monoclinic HfO$_2$, (W$_{\mathrm{Hf}}$ + O$_{\mathrm{i}}$) complex, charge -1, spin 1/2, about C1 symmetry, nucleus: O with 1 W at 2.05 Å, 2 Hf at 2.06 to 2.09 Å and 1 O at 2.33 Å, 2.05 Å from the atom with the most spin by PBEsol on HSE06 geometries (remark: the sign means little, as η is near 1) → e²qQ/h for ¹⁷O 3.30 MHz
α-Al$_2$O$_3$, (La$_{\mathrm{Al}}$ + Zn$_{\mathrm{Al}}$) complex, charge 0, spin 1/2, about C1 symmetry, nucleus: O with 4 Al at 1.85 to 1.98 Å, 2.54 Å from the atom with the most spin by r²SCAN on HSE06 geometries → e²qQ/h for ¹⁷O 2.00 MHz, spin-up minus spin-down electron count in the atom's Voronoi cell 0.040 electrons
monoclinic ZrO2 (P21/c), F on O's site next to Ga on Zr's site, charge -1, spin 1/2, on the O site with 3 Zr at a mean 2.09 Å, about C1 symmetry, nucleus: O with 3 Zr at 2.10 to 2.20 Å and 1 Ga at 2.27 Å, 2.27 Å from the atom with the most spin by DD-PBE0 on HSE06 geometries (remark: this charge is never the stable one; the sign means little, as η is near 1) → e²qQ/h for ¹⁷O 0.63 MHz